First-principles data

We ran DFT-r2SCAN on Zn4MgSe3Te2 (space group Cm) (biaxially strained by +1% in the (001) plane) and found that its ε(0) is 9.6.
When Rb2HOCl (space group P21/m) is calculated with DFT-PBEsol, the ε(0) is 7.0.
When InCuMg2S4 (space group I-42m) is calculated with DFT-r2SCAN, the ε(0) is 7.9.
When OsRb2O2F4 (space group C2/m) (applied [010]–[100] shear of +2.25%) is calculated with DFT-PBEsol (remark: doubtful), the ε(0) is 8.6.
When Al2GaSb3 (space group Imm2) is calculated with DFT-PBEsol (remark: doubtful), the ε(0) is 15.3.
We ran DFT-PBEsol on InSr2NaI2Br4 (space group P1) (at 2 GPa) and found that its ε(0) is 9.7.
We ran DFT-PBEsol on VGaO4 (space group C2/m) and found that its ε(0) is 44.7.
We ran DFT-r2SCAN on Na2SiTeO6 (space group R3) and found that its ε(0) is 7.3.
We ran DFT-PBEsol on KGeO6I (space group P312) (+2.4% [1-100] uniaxial strain, lateral dimensions fixed) and found that its ε(0) is 7.9.
When SnHgLi2SSe3 (space group Cm) is calculated with DFT-PBEsol (remark: doubtful), the ε(0) is 12.1.
We ran r2SCAN+D3(BJ)-ATM on rock-salt AlN (-3.6% (001) biaxial strain, out-of-plane dimension fixed) and found that its ε(0) is 14.6. In experiments on unstrained AlN (P63mc), the static permittivity is 8.9 (at 1 GHz).
We ran DFT-PBEsol on InLaCN2O2 (space group P3m1) and found that its ε(0) is 17.5.